First-principles data

| crystal | symmetry | functional | imaginary part of the dielectric constant due to interband transitions at 3 eV | imaginary part of the dielectric constant due to interband transitions at 5 eV |
|---|---|---|---|---|
| MnRh₅In₄ | P4/mmm, tetragonal | r2SCAN | 11 | 10 |